Relaxed structures from a DFT study of SiH4 adsorbed on Mo(321) precovered with 6.3 I per nm²

They can include metastable forms and reference structures, such as a clean host or a free molecule. Learned potentials proposed many of the starting structures, and made any amorphous part.

A slab (H4I7Mo66Si), relaxed in rev-vdW-DF2 with the first 30 atoms held:
78
Lattice="9.9571 0 0 -1.9914 11.1768 0 0 0 27.5" pbc="T T F"
Mo 0 0 6
Mo 7.966 1.863 6
Mo 5.974 3.726 6
Mo 3.983 5.588 6
Mo 1.991 7.451 6
Mo 0 9.314 6
Mo 2.987 0.532 6.841
Mo 0.996 2.395 6.841
Mo 8.961 4.258 6.841
Mo 6.97 6.121 6.841
Mo 4.978 7.983 6.841
Mo 2.987 9.846 6.841
Mo 5.974 1.065 7.683
Mo 3.983 2.927 7.683
Mo 1.991 4.79 7.683
Mo 0 6.653 7.683
Mo 7.966 8.516 7.683
Mo 5.974 10.379 7.683
Mo 8.961 1.597 8.525
Mo 6.97 3.46 8.525
Mo 4.978 5.322 8.525
Mo 2.987 7.185 8.525
Mo 0.996 9.048 8.525
Mo -0.996 10.911 8.525
Mo 3.983 0.266 9.366
Mo 1.991 2.129 9.366
Mo 0 3.992 9.366
Mo 7.966 5.854 9.366
Mo 5.974 7.717 9.366
Mo 3.983 9.58 9.366
Mo 6.979 0.806 10.218
Mo 4.996 2.652 10.204
Mo 3.014 4.524 10.211
Mo 0.999 6.4 10.212
Mo -0.979 8.248 10.215
Mo 6.998 10.113 10.217
Mo 6.018 5.035 11.035
Mo 4.023 6.9 11.048
Mo 0.043 1.314 11.053
Mo 8.011 3.176 11.075
Mo 2.026 8.764 11.072
Mo 0.05 10.627 11.059
Mo 3.039 1.872 11.908
Mo 1.009 3.714 11.857
Mo -0.967 5.601 11.897
Mo 7.003 7.457 11.908
Mo 4.988 9.291 11.852
Mo 3.004 11.165 11.909
Mo 7.996 0.438 12.72
Mo 3.99 4.2 12.72
Mo 2.014 6.048 12.711
Mo 7.971 9.773 12.732
Mo 5.993 2.372 12.797
Mo 0.009 7.945 12.803
Mo 1.018 1.057 13.442
Mo 9.003 3.006 13.525
Mo 6.946 4.858 13.487
Mo 4.976 6.659 13.451
Mo 3.014 8.55 13.505
Mo 0.961 10.459 13.492
Mo 1.985 3.497 14.303
Mo -0.039 5.218 14.298
Mo 5.947 9.053 14.313
Mo 3.98 10.728 14.303
Mo 7.935 7.191 14.423
H 5.983 1.554 14.486
Mo 3.883 1.671 14.453
Si 6.146 3.279 15.225
H 6.186 4.975 15.213
I 8.994 0.843 15.438
I 2.986 6.334 15.468
I 0.071 8.887 15.593
H 4.673 3.085 15.704
H 6.865 2.806 16.445
I 2.205 2.465 16.83
I -0.898 5.413 16.849
I 6.386 8.142 16.826
I 3.092 11.119 16.841

A slab (H4I7Mo66Si), relaxed in rev-vdW-DF2 with the first 30 atoms held:
78
Lattice="9.9571 0 0 -1.9914 11.1768 0 0 0 27.5" pbc="T T F"
Mo 0 0 6
Mo 7.966 1.863 6
Mo 5.974 3.726 6
Mo 3.983 5.588 6
Mo 1.991 7.451 6
Mo 0 9.314 6
Mo 2.987 0.532 6.841
Mo 0.996 2.395 6.841
Mo 8.961 4.258 6.841
Mo 6.97 6.121 6.841
Mo 4.978 7.983 6.841
Mo 2.987 9.846 6.841
Mo 5.974 1.065 7.683
Mo 3.983 2.927 7.683
Mo 1.991 4.79 7.683
Mo 0 6.653 7.683
Mo 7.966 8.516 7.683
Mo 5.974 10.379 7.683
Mo 8.961 1.597 8.525
Mo 6.97 3.46 8.525
Mo 4.978 5.322 8.525
Mo 2.987 7.185 8.525
Mo 0.996 9.048 8.525
Mo -0.996 10.911 8.525
Mo 3.983 0.266 9.366
Mo 1.991 2.129 9.366
Mo 0 3.992 9.366
Mo 7.966 5.854 9.366
Mo 5.974 7.717 9.366
Mo 3.983 9.58 9.366
Mo 6.975 0.81 10.218
Mo 4.995 2.655 10.212
Mo 3.012 4.527 10.215
Mo 1.001 6.395 10.218
Mo -0.978 8.249 10.218
Mo 6.998 10.113 10.217
Mo 0.034 1.316 11.047
Mo 6.017 5.034 11.046
Mo 4.022 6.9 11.048
Mo 0.048 10.629 11.05
Mo 8.005 3.178 11.073
Mo 2.028 8.766 11.07
Mo 1.011 3.715 11.848
Mo 5.002 -0.001 11.896
Mo 3.03 1.868 11.897
Mo -0.958 5.611 11.903
Mo 7.003 7.465 11.911
Mo 4.99 9.3 11.852
Mo 7.986 0.457 12.718
Mo 3.984 4.187 12.745
Mo 2.027 6.053 12.732
Mo 7.966 9.774 12.735
Mo 5.977 2.383 12.832
Mo 0.018 7.945 12.797
Mo 1.003 1.07 13.435
Mo 8.986 3.002 13.518
Mo 6.982 4.837 13.474
Mo 4.973 6.666 13.463
Mo 3.032 8.579 13.498
Mo 0.959 10.462 13.479
Mo 1.977 3.456 14.293
Mo -0.008 5.208 14.287
Mo 5.956 9.096 14.315
Mo 3.973 10.768 14.298
Mo 3.896 1.574 14.421
Mo 7.923 7.229 14.489
H 5.836 1.833 14.673
H 6.383 6.037 14.776
I 9 0.863 15.446
Si 6.186 3.432 15.357
I 2.983 6.481 15.476
I 0 8.923 15.574
H 4.92 3.84 16.051
H 6.962 2.732 16.43
I 2.384 2.54 16.812
I -0.93 5.491 16.817
I 3.059 11.019 16.838
I 6.396 8.268 16.867

A slab (H4I7Mo66Si), relaxed in rev-vdW-DF2 with the first 30 atoms held:
78
Lattice="9.9571 0 0 -1.9914 11.1768 0 0 0 27.5" pbc="T T F"
Mo 0 0 6
Mo 7.966 1.863 6
Mo 5.974 3.726 6
Mo 3.983 5.588 6
Mo 1.991 7.451 6
Mo 0 9.314 6
Mo 2.987 0.532 6.841
Mo 0.996 2.395 6.841
Mo 8.961 4.258 6.841
Mo 6.97 6.121 6.841
Mo 4.978 7.983 6.841
Mo 2.987 9.846 6.841
Mo 5.974 1.065 7.683
Mo 3.983 2.927 7.683
Mo 1.991 4.79 7.683
Mo 0 6.653 7.683
Mo 7.966 8.516 7.683
Mo 5.974 10.379 7.683
Mo 8.961 1.597 8.525
Mo 6.97 3.46 8.525
Mo 4.978 5.322 8.525
Mo 2.987 7.185 8.525
Mo 0.996 9.048 8.525
Mo -0.996 10.911 8.525
Mo 3.983 0.266 9.366
Mo 1.991 2.129 9.366
Mo 0 3.992 9.366
Mo 7.966 5.854 9.366
Mo 5.974 7.717 9.366
Mo 3.983 9.58 9.366
Mo 6.979 0.805 10.218
Mo 4.996 2.651 10.204
Mo 3.014 4.524 10.211
Mo 0.999 6.4 10.213
Mo -0.979 8.248 10.215
Mo 6.998 10.113 10.218
Mo 6.018 5.035 11.035
Mo 4.022 6.9 11.048
Mo 0.043 1.314 11.054
Mo 8.011 3.176 11.075
Mo 2.025 8.764 11.072
Mo 0.05 10.627 11.059
Mo 3.039 1.872 11.908
Mo 1.009 3.714 11.857
Mo -0.967 5.602 11.897
Mo 7.003 7.457 11.908
Mo 4.988 9.291 11.851
Mo 3.004 11.165 11.909
Mo 7.995 0.438 12.721
Mo 3.99 4.2 12.72
Mo 2.014 6.047 12.711
Mo 7.971 9.772 12.732
Mo 5.993 2.373 12.797
Mo 0.008 7.946 12.804
Mo 1.018 1.057 13.443
Mo 9.003 3.006 13.526
Mo 6.947 4.858 13.486
Mo 4.975 6.659 13.451
Mo 3.013 8.549 13.505
Mo 0.961 10.458 13.492
Mo 1.985 3.496 14.303
Mo -0.038 5.218 14.297
Mo 5.946 9.053 14.313
Mo 3.981 10.727 14.305
Mo 7.935 7.19 14.425
H 5.973 1.55 14.486
Mo 3.885 1.672 14.453
Si 6.143 3.28 15.225
H 6.185 4.977 15.213
I 8.996 0.846 15.439
I 2.987 6.337 15.47
I 0.069 8.889 15.594
H 4.668 3.092 15.702
H 6.861 2.806 16.444
I 2.206 2.471 16.834
I -0.902 5.412 16.847
I 6.386 8.146 16.826
I 3.093 11.122 16.842

A slab (H4I7Mo66Si), relaxed in rev-vdW-DF2 with the first 30 atoms held:
78
Lattice="9.9571 0 0 -1.9914 11.1768 0 0 0 27.5" pbc="T T F"
Mo 0 0 6
Mo 7.966 1.863 6
Mo 5.974 3.726 6
Mo 3.983 5.588 6
Mo 1.991 7.451 6
Mo 0 9.314 6
Mo 2.987 0.532 6.841
Mo 0.996 2.395 6.841
Mo 8.961 4.258 6.841
Mo 6.97 6.121 6.841
Mo 4.978 7.983 6.841
Mo 2.987 9.846 6.841
Mo 5.974 1.065 7.683
Mo 3.983 2.927 7.683
Mo 1.991 4.79 7.683
Mo 0 6.653 7.683
Mo 7.966 8.516 7.683
Mo 5.974 10.379 7.683
Mo 8.961 1.597 8.525
Mo 6.97 3.46 8.525
Mo 4.978 5.322 8.525
Mo 2.987 7.185 8.525
Mo 0.996 9.048 8.525
Mo -0.996 10.911 8.525
Mo 3.983 0.266 9.366
Mo 1.991 2.129 9.366
Mo 0 3.992 9.366
Mo 7.966 5.854 9.366
Mo 5.974 7.717 9.366
Mo 3.983 9.58 9.366
Mo 6.987 0.795 10.218
Mo 5.001 2.666 10.219
Mo 2.999 4.53 10.204
Mo 1.019 6.387 10.215
Mo -0.963 8.257 10.214
Mo 6.972 10.12 10.215
Mo 0.037 10.64 11.041
Mo 0.033 1.312 11.077
Mo 8.012 3.171 11.054
Mo 6.018 5.028 11.055
Mo 4.023 6.899 11.073
Mo 2.049 8.768 11.06
Mo 5.016 0.003 11.889
Mo 2.981 1.862 11.86
Mo 1.02 3.725 11.894
Mo -0.952 5.593 11.88
Mo 6.971 7.432 11.853
Mo 4.995 9.335 11.914
Mo 5.963 2.311 12.74
Mo 3.99 4.188 12.748
Mo 0.04 7.937 12.699
Mo 7.975 9.764 12.722
Mo 7.966 0.472 12.814
Mo 2.039 6.071 12.76
Mo 1.011 10.404 13.442
Mo 1.004 1.125 13.487
Mo 8.921 2.996 13.494
Mo 6.993 4.746 13.468
Mo 5.035 6.73 13.48
Mo 2.967 8.584 13.507
Mo 3.951 1.584 14.276
Mo -0.031 5.315 14.335
Mo 7.991 7.192 14.281
Mo 1.973 3.332 14.375
Mo 5.923 8.938 14.351
Mo 3.947 10.884 14.466
I 5.01 4.637 15.428
I -0.851 9.711 15.439
H 6.785 7.682 15.548
I 8.286 1.304 15.579
I 1.992 6.907 15.585
H -0.428 4.902 16.176
Si 8.445 6.033 16.473
I 4.526 0.825 16.801
I 4.841 9.228 16.84
I 1.542 3.141 17.028
H 7.43 5.19 17.183
H -0.821 6.823 17.551

A slab (H4I7Mo66Si), relaxed in rev-vdW-DF2 with the first 30 atoms held:
78
Lattice="9.9571 0 0 -1.9914 11.1768 0 0 0 27.5" pbc="T T F"
Mo 0 0 6
Mo 7.966 1.863 6
Mo 5.974 3.726 6
Mo 3.983 5.588 6
Mo 1.991 7.451 6
Mo 0 9.314 6
Mo 2.987 0.532 6.841
Mo 0.996 2.395 6.841
Mo 8.961 4.258 6.841
Mo 6.97 6.121 6.841
Mo 4.978 7.983 6.841
Mo 2.987 9.846 6.841
Mo 5.974 1.065 7.683
Mo 3.983 2.927 7.683
Mo 1.991 4.79 7.683
Mo 0 6.653 7.683
Mo 7.966 8.516 7.683
Mo 5.974 10.379 7.683
Mo 8.961 1.597 8.525
Mo 6.97 3.46 8.525
Mo 4.978 5.322 8.525
Mo 2.987 7.185 8.525
Mo 0.996 9.048 8.525
Mo -0.996 10.911 8.525
Mo 3.983 0.266 9.366
Mo 1.991 2.129 9.366
Mo 0 3.992 9.366
Mo 7.966 5.854 9.366
Mo 5.974 7.717 9.366
Mo 3.983 9.58 9.366
Mo 6.998 0.801 10.213
Mo 4.984 2.668 10.218
Mo 3.005 4.514 10.219
Mo 1.019 6.387 10.221
Mo -0.983 8.242 10.206
Mo 6.988 10.117 10.206
Mo 4.034 6.898 11.043
Mo 2.035 8.765 11.041
Mo 0.049 1.319 11.065
Mo 8.008 3.168 11.056
Mo 6.016 5.038 11.083
Mo 0.045 10.622 11.073
Mo 3.003 1.857 11.94
Mo 1.021 3.725 11.89
Mo -0.985 5.56 11.924
Mo 6.996 7.456 11.882
Mo 5.022 9.311 11.88
Mo 2.995 11.166 11.869
Mo 7.963 0.471 12.735
Mo 5.986 2.333 12.732
Mo 2.023 6.074 12.712
Mo 0.004 7.907 12.739
Mo 8.009 9.806 12.738
Mo 4.008 4.216 12.794
Mo 2.993 8.515 13.433
Mo 0.955 1.119 13.508
Mo 8.957 2.868 13.482
Mo 7.013 4.848 13.484
Mo 4.961 6.71 13.482
Mo 1.028 10.416 13.479
Mo 3.954 1.457 14.32
Mo 0.066 5.266 14.317
Mo 7.855 7.226 14.31
Mo 5.962 8.993 14.333
Mo 3.96 10.947 14.301
Mo 1.916 3.55 14.374
I 1.222 7.737 15.444
I 7.006 2.25 15.501
I 4.143 5.097 15.596
I -1.725 10.353 15.558
I 8.273 5.692 16.616
I 2.585 2 16.721
I 4.577 9.586 16.722
H 1.236 9.954 18.284
H -0.56 8.366 18.695
Si 0.095 9.614 19.183
H -0.893 10.731 19.17
H 0.598 9.407 20.57

A slab (I7Mo66), relaxed in rev-vdW-DF2 with the first 30 atoms held:
73
Lattice="9.9571 0 0 -1.9914 11.1768 0 0 0 27.5" pbc="T T F"
Mo 0 0 6
Mo 7.966 1.863 6
Mo 5.974 3.726 6
Mo 3.983 5.588 6
Mo 1.991 7.451 6
Mo 0 9.314 6
Mo 2.987 0.532 6.841
Mo 0.996 2.395 6.841
Mo 8.961 4.258 6.841
Mo 6.97 6.121 6.841
Mo 4.978 7.983 6.841
Mo 2.987 9.846 6.841
Mo 5.974 1.065 7.683
Mo 3.983 2.927 7.683
Mo 1.991 4.79 7.683
Mo 0 6.653 7.683
Mo 7.966 8.516 7.683
Mo 5.974 10.379 7.683
Mo 8.961 1.597 8.525
Mo 6.97 3.46 8.525
Mo 4.978 5.322 8.525
Mo 2.987 7.185 8.525
Mo 0.996 9.048 8.525
Mo -0.996 10.911 8.525
Mo 3.983 0.266 9.366
Mo 1.991 2.129 9.366
Mo 0 3.992 9.366
Mo 7.966 5.854 9.366
Mo 5.974 7.717 9.366
Mo 3.983 9.58 9.366
Mo 6.982 0.796 10.203
Mo 4.995 2.662 10.233
Mo 3.006 4.526 10.208
Mo 1.008 6.401 10.203
Mo -0.972 8.246 10.222
Mo 7.006 10.108 10.211
Mo 6.01 5.038 11.025
Mo 0.034 1.328 11.054
Mo 8.005 3.17 11.083
Mo 4.03 6.89 11.059
Mo 2.042 8.773 11.08
Mo 0.058 10.632 11.058
Mo 5 0.006 11.902
Mo 3.013 1.871 11.88
Mo 1.002 3.718 11.864
Mo -0.972 5.57 11.904
Mo 7.013 7.442 11.912
Mo 5.001 9.29 11.861
Mo 7.976 0.483 12.712
Mo 2.042 6.073 12.702
Mo 7.98 9.799 12.73
Mo 5.964 2.361 12.764
Mo 4.001 4.181 12.769
Mo 0.036 7.951 12.766
Mo 1.028 1.093 13.433
Mo 6.942 4.803 13.474
Mo 5.014 6.624 13.451
Mo 3.046 8.592 13.513
Mo 0.995 10.461 13.515
Mo 8.949 2.934 13.592
Mo -0.029 5.265 14.22
Mo 2.007 3.501 14.277
Mo 6.008 9.095 14.305
Mo 4.006 10.822 14.267
Mo 3.931 1.566 14.43
Mo 7.919 7.212 14.359
I 9.102 0.584 15.448
I 3.027 6.393 15.447
I 0.094 8.753 15.599
I 8 4.324 16.078
I 5.413 0.515 16.755
I 2.433 2.597 16.805
I 6.483 7.974 16.803
